Simulation summary

compound; symmetry; case; theory; E_vac − EF [eV]
YGa3; P63/mmc, hexagonal; (10-12) surface plane; r2SCAN+rVV10; 3.78
Au8Zn2Sb; C2/m; (100) surface; r2SCAN meta-GGA; 4.74
Ti5NbIr6; Immm; (123) surface; r2SCAN meta-GGA; 4.37
Zr8N5; C2/m, monoclinic; (110) surface plane; r2SCAN meta-GGA; 2.98
A15 V3As; Pm-3n; (111) surface; DFT (PBEsol); 3.96
TiGeSi; C2/c, monoclinic; (13-1) surface plane; r2SCAN meta-GGA; 4.22
MnFe3Al2; Cmmm, orthorhombic; (010) surface plane; r2SCAN meta-GGA; 4.57
Mg3Pt; P63cm, hexagonal; (11-20) surface plane; r2SCAN meta-GGA; 3.38
Ni2HfSb; P63/mmc; (10-12) surface, no spin; r2SCAN meta-GGA; 4.01
MnRhBi3; Cmmm, orthorhombic; (010) surface plane; r2SCAN meta-GGA; 3.96
Pr2MgSb4; P-4m2, tetragonal; (111) surface plane; r2SCAN+rVV10; 4.27
Sc3SbS; C2/c, monoclinic; (010) surface plane; r2SCAN meta-GGA; 3.82
Sc3Zr2Si3; P63/mcm, hexagonal; (10-12) surface plane; r2SCAN meta-GGA; 3.79
Hf5ZrN3; C2/m, monoclinic; (310) surface plane; r2SCAN meta-GGA; 3.29
ZrTiTe4; P2/m, monoclinic; (001) surface plane; r2SCAN+rVV10; 5.05
UTiC2; R-3m, rhombohedral; (10-14) surface plane; r2SCAN meta-GGA; 2.64
Ta2Nb3C4; C2/m, monoclinic; (201) surface plane; r2SCAN meta-GGA; 3.62
ZrTiPd; P4/nmm; (110) surface; r2SCAN+rVV10; 3.95
ScHf6N; C2/c, monoclinic; (001) surface plane; r2SCAN meta-GGA; 3.20
TbY2Ni; Pnma, orthorhombic; (031) surface plane; r2SCAN meta-GGA; 3.38
Cr3Si4; I4/mmm; (112) surface, no spin; r2SCAN meta-GGA; 4.23
NiAgSn2; P-3m1; (01-11) surface, no spin; r2SCAN meta-GGA; 4.35
Sc4Sb3Se; Cmmm, orthorhombic; (201) surface plane; r2SCAN meta-GGA; 3.83
epsilon-Cu3Sn; Pmmn, orthorhombic; (121) surface plane; r2SCAN meta-GGA; 4.61
Ti3GeC2; P63/mmc, hexagonal; (10-10) surface plane; r2SCAN+rVV10; 4.05
Ta3W2; I4/mmm, tetragonal; (001) surface plane; DFT (PBEsol); 4.06
TaNb7; I4/mmm, tetragonal; (314) surface plane; r2SCAN meta-GGA; 3.84
CaCu6As2; P4/mmm, tetragonal; (001) surface plane; r2SCAN meta-GGA; 2.25
Ti2Ta4Nb5; P-1; (102) surface; r2SCAN meta-GGA; 4.64
ThCo2Ni3; Cmmm; (041) surface; r2SCAN meta-GGA; 3.95
Ta4MoFe; Cmmm, orthorhombic; (010) surface plane; r2SCAN meta-GGA; 3.94
AuSi; Cmcm, orthorhombic; (001) surface plane; r2SCAN+rVV10; 5.23